Computed values

Compound & Theory & Remark & Reaction energy ΔE for host + Rh(s) → Rh-substituted host + Ru(s) [eV] \\
\hline
stepped Ru(10$\bar{1}$5) with one Ru atom at a depth of 3.9 Å replaced by Rh & rev-vdW-DF2 & this method missed its lab check on pure metals & -0.02 \\